{"compound": "Al3P2As", "space_group": "Imm2, orthorhombic", "method": "PET-MAD-S 1.6 (machine-learned potential)", "lowest optical phonon at the zone centre (negative if imaginary) [cm⁻¹]": 116.4}
{"compound": "NaBiF4", "space_group": "R-3m, rhombohedral", "method": "PBE", "lowest optical phonon at the zone centre (negative if imaginary) [cm⁻¹]": 77.08, "mean electronic relative permittivity": 2.703}
{"compound": "MgZnO2", "space_group": "I-42d, tetragonal", "system": "+1% biaxial strain in the (100) plane, other dimensions held", "method": "PBEsol", "lowest optical phonon at the zone centre (negative if imaginary) [cm⁻¹]": 148.2, "mean electronic relative permittivity": 3.796, "long-wavelength refractive index (mean over directions)": 1.948}
{"compound": "CdI2-type HfSe2", "method": "PBE+D3(BJ)", "lowest optical phonon at the zone centre (negative if imaginary) [cm⁻¹]": 97.27}
{"compound": "lonsdaleite Si", "system": "+3.6% biaxial strain in the (0001) plane, other dimensions held", "method": "SCC-DFTB (tight binding)", "lowest optical phonon at the zone centre (negative if imaginary) [cm⁻¹]": 130.0}
{"compound": "TiCO4", "space_group": "Cmmm, orthorhombic", "method": "SevenNet-0 (machine-learned potential)", "lowest optical phonon at the zone centre (negative if imaginary) [cm⁻¹]": -1072}
{"compound": "NiCu4", "space_group": "R-3m", "method": "PET-OMat-S (machine-learned potential)", "lowest optical phonon at the zone centre (negative if imaginary) [cm⁻¹]": 69.76}
{"compound": "Mg2SeTe", "space_group": "R3m", "method": "PBEsol", "lowest optical phonon at the zone centre (negative if imaginary) [cm⁻¹]": 43.90}
{"compound": "NaCu2", "space_group": "Fd-3m", "method": "MACE-MPA-0 (machine-learned potential)", "lowest optical phonon at the zone centre (negative if imaginary) [cm⁻¹]": 113.8}
{"compound": "NiWF6", "space_group": "R-3, rhombohedral", "method": "PET-OMat-S (machine-learned potential)", "lowest optical phonon at the zone centre (negative if imaginary) [cm⁻¹]": 100.9}
{"compound": "Janus SnSSe", "space_group": "P3m1, trigonal", "method": "LDA", "lowest optical phonon at the zone centre (negative if imaginary) [cm⁻¹]": 149.7}
{"compound": "TaW4Mo3", "space_group": "Cmmm", "method": "EAM (force field)", "lowest optical phonon at the zone centre (negative if imaginary) [cm⁻¹]": 48.04}